When a pair made of La on the Zr site and Nb on the Zr site in monoclinic zirconium dioxide (charge +1, spin 1/2, about C1 symmetry, nucleus: O with 1 O at 2.10 Å and 4 Zr at 2.21 to 2.51 Å, with the most spin) is calculated with r²SCAN on HSE06 geometries (remark: a lower, rearranged state exists), the eQV_zz/h at the ¹⁷O nucleus is -6.84 MHz and the ∫(ρ↑ − ρ↓) dV over the atom's Voronoi cell is 0.456 electrons.
We ran HSE on a pair made of S on the O site and Ti on the Hf site in m-hafnia (charge -1, spin 1/2, on the O site with 3 Hf at a mean 2.08 Å, about C1 symmetry, nucleus: O with 1 Ti at 2.02 Å and 3 Hf at 2.10 to 2.20 Å, 2.02 Å from the atom with the most spin) (remark: the sign means little, as η is near 1) and found that its eQV_zz/h at the ¹⁷O nucleus is 0.68 MHz and its quadrupolar asymmetry parameter ηQ is 0.94.
When a pair made of Ti on the Hf site and an O vacancy in zircon-type hafnium silicate (charge +1, spin 1/2, about Cs symmetry, nucleus: O with 1 Si at 1.62 Å, 1 Hf at 2.09 Å and 1 Ti at 2.16 Å, 2.16 Å from the atom with the most spin, mean of 2 alike) is calculated with PBEsol on HSE06 geometries (remark: the sign means little, as η is near 1), the eQV_zz/h at the ¹⁷O nucleus is -2.38 MHz.
When a pair made of Sn on the Ga site and a Ga vacancy in monoclinic gallium(III) oxide (charge 0, spin 1, on the Ga site with 4 O at a mean 1.84 Å and the Ga site with 4 O at a mean 1.84 Å, about C2h symmetry, nucleus: O with 4 Ga at 1.88 to 2.10 Å, 2.77 Å from the atom with the most spin, mean of 4 alike) is calculated with r²SCAN on HSE06 geometries, the eQV_zz/h at the ¹⁷O nucleus is -2.17 MHz and the ∫(ρ↑ − ρ↓) dV over the atom's Voronoi cell is 0.029 electrons.